VCrCo2Si2 in P21/m, (10-1) surface by GGA-PBEsol → work function Φ 4.53 eV
YScO2 in R-3m, (10-17) surface by r²SCAN → work function Φ 2.94 eV